Computed values

| Compound | Symmetry | System | Method | Remark | ¹¹B Fermi contact term A_iso [MHz] | Axial part b of the boron-11 hyperfine tensor (where A∥ = a + 2b) [MHz] | ¹¹B quadrupolar coupling constant CQ [MHz] | Spin density integrated over the atom's Voronoi cell [electrons] |
|---|---|---|---|---|---|---|---|---|
| boron nitride | F-43m | B on the N site (B_N), charge +3, spin 1/2, about C1 symmetry, nucleus: B with 3 N at 1.52 to 1.57 Å and 1 B at 1.74 Å, 1.74 Å from the atom with the most spin | PBEsol on HSE06 geometries | this charge is never the stable one | 36.3 | 16.0 | 0.80 | 0.167 |